Computed values

amorphous InGaZnO4 with an amorphous SiO2 overlayer, Zn atom (bonded to 4 O at 1.93 to 2.06 Å; 5.5 Å into the amorphous InGaZnO4 from the interface) in a stack; HSE06 (remark: one small model of the interface); IAO-derived net atomic charge q(Zn) in the ground state 1.50 e